First-principles data

crystal, symmetry, system, theory, mean atomic volume [A^3/atom]
orthorhombic SiCO₄, No. 20, -1.2% uniaxial strain along [001], MACE-MPA-0 (machine-learned potential), 10.5